Computed values

Calculations on a surface Al atom (bonded to 3 O, and to N of the adsorbate; 2.2 Å below the adsorbate-free surface's top heavy atom) beside the adsorbed product of the step O-H* + SiH(NMe2)3 → O-SiH(NMe2)2* + HNMe2 on chlorinated α-Al2O3(0001), with 5.1 terminal Cl and 5.1 bridging OH per nm² (coverage 0.73 per nm²) with r2SCAN+rVV10 (remark: the product may have lower forms) yield a shortest Al–O bond of 1.72 Å, a maximum Al–O bond length of 1.80 Å and an Al–N bond length to the adsorbate of 1.90 Å.
Calculations on the band of the N-H stretch of NH bonded to Hf and Si (one mode per cell) at the reacting site after the step N-H* + Hf(NEtMe)4 → N-Hf(NEtMe)3* + HNEtMe on Si(100)-(2×1) surface made up of H–Si–Si–NH2 dimers with all NH2 groups on one side of the row (cell area 1.2 nm²) with PBEsol (remark: the product may have lower forms) yield a d_avg of the bonds involved in the stretching mode of 1.028 Å.
Calculations on the aqueous conversion of [Co(C2H3O2)3(H2O)3]⁻ (octahedral, quartet, ligand bound by 3 carboxyl O) to [Co(C2H3O2)3(H2O)2]⁻ (octahedral, quartet, ligand bound by 4 carboxyl O) (balanced by liquid water; ligand, in any protonation state: acetate) with PBE0-D3(BJ)/SMD//B3LYP-D4 with no outer waters (remark: not checked against measurements) yield a standard Gibbs energy change at 25 °C of 0.6 kJ/mol.
With HSE06, we obtain for interstitial H near the interface of amorphous La2O3 on amorphous HfO2 (2.6 Å into the amorphous HfO2 from interface 1, bonded to 1 O at charge +1, bonded to 1 Hf + 2 La at charge -1) (remark: one site in one model; the H stays a proton, with its electrons on the stack's own atoms; not converged with the cell's size; a charge may be bound only by the small cell; its depth differs with its charge; this method missed its lab check) an effective Hubbard correlation energy U of the defect at charge 0 of -2.67 eV.
Calculations on Sb_Y in cubic yttria (charge -3, spin 1/2, on the Y site with 6 O at a mean 2.28 Å, about C2 symmetry, nucleus: O with 3 Y at 2.12 to 2.19 Å, 3.32 Å from the atom with the most spin, mean of 2 alike) with HSE06 (remark: this charge is never the stable one; the sign means little, as η is near 1) yield a CQ(¹⁷O) of 1.00 MHz and an EFG asymmetry (Vxx − Vyy)/Vzz of 0.93.
Calculations on the S_Ge–B_Ge center in Ge (germanium) (at the measured lattice, charge 0, spin 1/2, about Cs symmetry, nucleus: S with 1 B at 2.01 Å and 2 Ge at 2.46 Å, part of the defect, 2.96 Å from the atom with the most spin) with r2SCAN on HSE06 geometries (remark: the isotropic part lacks core polarization) yield an isotropic hyperfine parameter a for ³³S of 114 MHz and a b(³³S) [A∥ = a + 2b] of 9.67 MHz.
With harmonic transition-state theory on optB88-vdW//rev-vdW-DF2, we obtain for SiH3N(CH3)2* dissociation into SiH2N(CH3)2* and H* on Si-terminated TaSi2(10-12) with 15.7 preadsorbed F atoms per nm² (surface cell area 1.53 nm²) (remark: the same calculation in rev-vdW-DF2 missed its lab check on clean surfaces' barriers; the layer has a lower arrangement that the search missed; the barrier may be too high, as the path starts above the reactants' lowest state; the surface itself rearranges; counts from the reactant's rearranged layer; the top may be too high, as its layer is in a higher form than the reactant's; the search may have missed a lower arrangement of the layer; may include a further rebuilding of the surface; any barrier to entering the layer is left out; may be too fast, as any rise to the separated fragments isn't counted) a log10 of the reactive sticking coefficient at 300 °C, neglecting site blocking by the layer of -5.3.
Calculations on SiBrCH3* ⟶ SiCH3* + Br* on the Si-terminated ZrSi2(021) surface (c < a < b) with rev-vdW-DF2 (remark: not checked against measurements) yield a surface reaction energy ΔE, each adsorbate in its own cell of -0.82 eV.